DFT results

| crystal | functional | remark | result |
|---|---|---|---|
| the gas-phase silylation Ta(CH3O)5 + SiH4 → Ta(CH3O)4(SiH3) + CH3OH | PBE0-D3(BJ)//ωB97X-D3(BJ) | not checked against measurements | reaction enthalpy ΔHr (298 K) 112.6 kJ mol⁻¹ |
| gas-phase formation of TaH4F and HF from TaH3F2 and H2 by protonolysis | ωB97M-V//ωB97X-D3(BJ) | this method missed its lab check on transition metals' reaction enthalpies | reaction enthalpy ΔHr (298 K) 219.2 kJ mol⁻¹; ΔGr at 1 bar and 100 °C 205.4 kJ mol⁻¹; ΔGr at 1 bar and 200 °C 201.8 kJ mol⁻¹; ΔGr at 1 bar and 300 °C 198.3 kJ mol⁻¹; ΔGr at 1 bar and 400 °C 194.9 kJ mol⁻¹ |
| gas-phase reaction CH2CNCCH → CH2CN + CHC | ωB97M-V//PBE0-D3(BJ) | not checked against measurements; unsure, as CCSD(T) disagrees | heat of reaction, ΔH, at 298 K 369.6 kJ mol⁻¹ |
| the gas-phase protolysis NbCl5 + PH3 → Nb(PH2)Cl4 + HCl | ωB97M-V//ωB97X-D3(BJ) | this method missed its lab check on transition metals' reaction enthalpies | reaction enthalpy ΔHr (298 K) 63.2 kJ mol⁻¹; ΔGr at 1 bar and 100 °C 61.4 kJ mol⁻¹; ΔGr at 1 bar and 200 °C 60.5 kJ mol⁻¹; ΔGr at 1 bar and 300 °C 59.4 kJ mol⁻¹; ΔGr at 1 bar and 400 °C 58.1 kJ mol⁻¹ |
| the gas-phase ligand exchange Ir(EtCp)(CO)2 + AlCl3 → IrCl(CO)2 + Al(EtCp)Cl2 | ωB97M-V//ωB97X-D3(BJ) | not checked against measurements | reaction enthalpy ΔHr (298 K) 153.4 kJ mol⁻¹; ΔGr at 1 bar and 100 °C 146.3 kJ mol⁻¹; ΔGr at 1 bar and 200 °C 144.4 kJ mol⁻¹; ΔGr at 1 bar and 300 °C 142.6 kJ mol⁻¹; ΔGr at 1 bar and 400 °C 140.7 kJ mol⁻¹ |
| the gas-phase protolysis MoO2(NH2)Br + NH3 → MoO2(NH2)2 + HBr | PW6B95-D3(BJ)//ωB97X-D3(BJ) | the same calculation in ωB97M-V missed its lab check on transition metals' reaction enthalpies | reaction enthalpy ΔHr (298 K) 68.4 kJ mol⁻¹ |
| protolysis reaction VCl4(g) + HN(CH3)2(g) → V(N(CH3)2)Cl3(g) + HCl(g) | r2SCAN-D4//ωB97X-D3(BJ) | the same calculation in ωB97M-V missed its lab check on transition metals' reaction enthalpies | reaction enthalpy ΔHr (298 K) -12.8 kJ mol⁻¹ |
| the gas-phase oxidative addition MoHCp(CO)2 + Si2H6 → MoH(SiH3)2Cp(CO)2 | r2SCAN-D4//ωB97X-D3(BJ) | the same calculation in ωB97M-V missed its lab check on transition metals' reaction enthalpies | reaction enthalpy ΔHr (298 K) -155.2 kJ mol⁻¹ |
| the gas-phase oxidative addition NiCl2 + SiH2Cl2 → NiH(SiHCl2)Cl2 | r2SCAN-D4//ωB97X-D3(BJ) | the same calculation in ωB97M-V missed its lab check on transition metals' reaction enthalpies; spin-contaminated; a species has a lower, rearranged form; a species is a high-lying singlet, not what would really form | reaction enthalpy ΔHr (298 K) 120.8 kJ mol⁻¹ |
| gas-phase formation of MoO2(CH3O)2 and HCl from MoO2(CH3O)Cl and CH3OH by protonolysis | PBE0-D3(BJ)//ωB97X-D3(BJ) | the same calculation in ωB97M-V missed its lab check on transition metals' reaction enthalpies | reaction enthalpy ΔHr (298 K) 18.7 kJ mol⁻¹ |
| gas-phase formation of TaH3Cl2 and HCl from TaH2Cl3 and H2 by protonolysis | ωB97M-V//ωB97X-D3(BJ) | this method missed its lab check on transition metals' reaction enthalpies | reaction enthalpy ΔHr (298 K) 132.2 kJ mol⁻¹; ΔGr at 1 bar and 100 °C 120.1 kJ mol⁻¹; ΔGr at 1 bar and 200 °C 116.8 kJ mol⁻¹; ΔGr at 1 bar and 300 °C 113.7 kJ mol⁻¹; ΔGr at 1 bar and 400 °C 110.7 kJ mol⁻¹ |
| gas-phase protolysis MoH(NH2)Cp2 + NH3 → Mo(NH2)2Cp2 + H2 | PW6B95-D3(BJ)//ωB97X-D3(BJ) | the same calculation in ωB97M-V missed its lab check on transition metals' reaction enthalpies | reaction enthalpy ΔHr (298 K) 55.0 kJ mol⁻¹ |
| the gas-phase protolysis WO2(OH)Cl + H2O → WO2(OH)2 + HCl | r2SCAN-D4//ωB97X-D3(BJ) | the same calculation in ωB97M-V missed its lab check on transition metals' reaction enthalpies | reaction enthalpy ΔHr (298 K) 18.2 kJ mol⁻¹ |
| the gas-phase protolysis Hf(CH3O)2(OH)2 + H2O → Hf(CH3O)(OH)3 + CH3OH | ωB97M-V//ωB97X-D3(BJ) | this method missed its lab check on transition metals' reaction enthalpies | reaction enthalpy ΔHr (298 K) 7.3 kJ mol⁻¹; ΔGr at 1 bar and 100 °C 0.4 kJ mol⁻¹; ΔGr at 1 bar and 200 °C -2.3 kJ mol⁻¹; ΔGr at 1 bar and 300 °C -5.1 kJ mol⁻¹; ΔGr at 1 bar and 400 °C -8.1 kJ mol⁻¹ |
| gas-phase insertion reaction of SiCl2 with RuOF4 giving RuO(SiCl2F)F3 | ωB97M-V//ωB97X-D3(BJ) | this method missed its lab check on transition metals' reaction enthalpies; a species has a lower, rearranged form | reaction enthalpy ΔHr (298 K) -366.6 kJ mol⁻¹; ΔGr at 1 bar and 100 °C -308.3 kJ mol⁻¹; ΔGr at 1 bar and 200 °C -291.8 kJ mol⁻¹; ΔGr at 1 bar and 300 °C -275.4 kJ mol⁻¹; ΔGr at 1 bar and 400 °C -259.0 kJ mol⁻¹ |
| exchange reaction RuOF4(g) + AlH(CH3)2(g) → RuH(O)F3(g) + Al(CH3)2F(g) | r2SCAN-D4//ωB97X-D3(BJ) | not checked against measurements; a species has a lower, rearranged form | reaction enthalpy ΔHr (298 K) -209.8 kJ mol⁻¹ |